Calculated properties

| compound | symmetry | method | volume per atom [Å3/atom] |
|---|---|---|---|
| CsMn2AsS | I4mm, tetragonal | PBE | 24.5 |